First-principles data

Formula; Space group; Functional; Shear modulus [GPa]; Young's modulus E [GPa]; Negative ratio of transverse to axial strain; Crystal density [g cm⁻³]; B [GPa]; Universal anisotropy factor A_U
La2Rh2Al; C2/c; r2SCAN; 18.2; 51.0; 0.40; 7.62; 87.1; 2.0
Gd7RuI12; R-3; r2SCAN+rVV10; 14.4; 35.9; 0.24; 6.13; 23.4; 0.21